SrTiO3(001) (tetragonal, SrO-terminated), starting from the bare surface, with 5.0 O per square nanometre exchanged for 2 F apiece, reaction O(surface) + F2(g) → 2 F(surface) + 1/2 O2(g), A = 1.21 nm² per surface cell
functional: r2SCAN+rVV10
remark: not checked against measurements; a rebuilt layer, which a real surface needn't reach
mean reaction energy between zero coverage and this coverage: -5.81 eV

5-atom manganese cluster supported on clean CoSi2(111) with Si-Co-Si trilayer termination, energetically best arrangement flat on the substrate
functional: r2SCAN+rVV10
remark: the flat form isn't level
minimum Mn–Mn distance within the cluster: 2.48 Å
shortest distance to a surface Si atom: 2.34 Å
Q_Bader of the cluster: 2.09 e
total Hirshfeld spin moment of the cluster: 0.2 Bohr magnetons
adhesion energy of the cluster to the support, without cluster relaxation energy (positive = attractive): 15.24 eV

InGaZnO4 (R3m) with Lu on 11.1% of the Ga sites (1.4×10²¹ cm⁻³), crystal with Ga and Zn in separate layers, periodic array of neutral dopants, at the undoped r2SCAN lattice, no spin-orbit coupling
functional: TASK on r2SCAN geometries
remark: not checked against measurements
zone-folding-corrected conduction-band group velocity relative to the undoped band's, at the Fermi level that one electron per dopant would give: 1
unfolded CB spectral weight at E_F assuming 1 e⁻ per dopant: 97 %
relative Lu weight in conduction-band states at the one-electron-per-dopant filling level: 1.0 %
CB weight on replaced host atom (undoped, at E_F for n = N_dopant): 2.1 %

Ti2CN (I41/amd), bismuth diffusing by the vacancy mechanism, ordered alloy, substitutional on the Ti site, paired with a Ti vacancy
functional: r2SCAN
Bader charge of Bi in the lowest-energy configuration: 1.59 e
Bi magnetic moment in the lowest-energy configuration: 0 Bohr magnetons
ground-state relaxation volume: 11.0 Å³
shortest Bi-C distance in the lowest-energy state: 2.18 Å
shortest Bi-N distance in the lowest-energy state: 2.28 Å

InGaZnO4 (P2/m), Li on Zn's site next to Sn on In's site, with its cations ordered, on the In site with 6 O neighbours at a mean 2.19 Å, net spin 2 μB at charge +2 and 1 μB at charge +1
functional: HISS
remark: the pair isn't bound at some charges; from an extrapolated curve; such barriers missed their lab check, and real ones can be far lower
classical barrier to electron trapping by the defect in charge state +2, from configuration-coordinate curves: 0.82 eV
Marcus barrier height for electron trapping at the defect with charge +2: 1.00 eV
Marcus-theory energy barrier to hole capture, initial charge +1: 0.14 eV

monoclinic hafnium oxide (P21/c), lutetium-lutetium pair (LuHf–LuHf), charge -1, spin 1/2, about C1 symmetry, nucleus: Lu with 7 O at 2.15 to 2.32 Å, part of the defect, 2.3 Å from the atom with the most spin
functional: HSE06
remark: this charge is never the stable one; the isotropic part lacks core polarization
¹⁷⁵Lu isotropic hyperfine coupling constant A_iso: -29.1 MHz
anisotropic ¹⁷⁵Lu hyperfine constant b (A∥ = a + 2b): -0.80 MHz

diffusion of F through the fcc Ir lattice
functional: RPBE
remark: the same calculation in r2SCAN missed its lab check
migration energy of the F–vacancy pair on Ir sites: 2.50 eV
energy barrier for interstitial F migration: 1.27 eV

interstitial H in amorphous In-W oxide (In:W = 14:1), charge -1, with H bonded to In at 1.79 Å, In at 2.20 Å, In at 2.43 Å, and 2.43 Å from the nearest O
functional: r2SCAN
remark: a learned potential made the glass; this method's wavenumbers just missed their lab check
frequency of the highest harmonic H mode: 1596 cm⁻¹
net charge on H by Bader partitioning: -0.42 e